PET-OMat-S (machine-learned potential) run on tetragonal PtRu8 (I4/mmm) finished: formation energy = 0.07 eV per atom
PET-OMAD-S (machine-learned potential) run on monoclinic PbSn5S6 (C2/m) finished: formation energy = -0.48 eV per atom
DFT (LDA) run on Hf2PdNiSi4 (Pm) (remark: doubtful: it includes the strain energy of another functional's geometry) finished: formation energy = -0.49 eV per atom
DFT (PBEsol) run on SrZnSi (Pnma) finished: formation energy = -0.40 eV per atom
SOGGA run on orthorhombic NiGaSe2 (Amm2) (remark: doubtful: it includes the strain energy of another functional's geometry) finished: formation energy = -0.32 eV per atom
vdW-DF-C09 run on orthorhombic ordered Au2Sn0.5Ge0.5Sb (Imma), Imma order with 46% unlike pairs (remark: doubtful: it includes the strain energy of another functional's geometry) finished: formation energy = 0.09 eV per atom
BEEF-vdW run on monoclinic ordered Hf0.5Zr0.5SSe (C2/m) finished: formation energy = -1.48 eV per atom
optB88-vdW run on Sr2IrGe (R3m) finished: formation energy = -0.53 eV per atom
MS2 run on rhombohedral Ca2Ni3As (R-3m) (remark: doubtful: it includes the strain energy of another functional's geometry) finished: formation energy = -0.31 eV per atom
mBEEF run on Al4NP2As (Pmm2) finished: formation energy = -0.77 eV per atom
DFT (PBEsol) run on Y8Fe2InGa5 (I4/mmm) finished: formation energy = -0.42 eV per atom
hybrid DFT (HSE06) run on monoclinic Al3P2As (C2/c) (remark: doubtful: it includes the strain energy of another functional's geometry) finished: formation energy = -0.33 eV per atom
hybrid DFT (HSE06) run on BaSrRu2Rh4In8 (P2/m) finished: formation energy = -0.42 eV per atom
DFT (LDA) run on rhombohedral ordered Cd0.8Zn0.2S0.2Te0.8 (R3m) finished: formation energy = -0.41 eV per atom
hybrid DFT (HSE06) run on tetragonal Ti2Mn2Ir2AlGe (P-4m2) finished: formation energy = -0.46 eV per atom
WC run on rhombohedral RbBiS2 (R3m) finished: formation energy = -0.80 eV per atom
DFT (PBEsol) run on Zr2NbGe2 (P4/mbm) finished: formation energy = -0.84 eV per atom
PET-OMat-S (machine-learned potential) run on monoclinic CrIrZn4 (C2/m) (remark: not the ground state) finished: formation energy = -0.06 eV per atom
DFT (PBEsol) run on cubic NaSrSnNbO6 (F-43m) finished: formation energy = -2.46 eV per atom
LAK run on cubic Cs2IrF6 (Fm-3m) (remark: doubtful: it includes the strain energy of another functional's geometry) finished: formation energy = -2.53 eV per atom
rev-vdW-DF2 run on trigonal Sn2Sc2Te5 (P-3m1) finished: formation energy = -0.77 eV per atom
hybrid DFT (HSE06) run on tetragonal Rb2CuAuI6 (I4/mmm) finished: formation energy = -0.84 eV per atom
DFT (r2SCAN) run on monoclinic Sr3CuIrO6 (C2/c) (remark: doubtful: it includes the strain energy of another functional's geometry) finished: formation energy = -2.11 eV per atom
RPA@r2SCAN run on hexagonal Ni2B (P63/mmc) finished: formation energy = 0.00 eV per atom [lab value: Ni2B (tetragonal, I4/mcm): formation enthalpy = -63.8 kJ/mol (298 K)]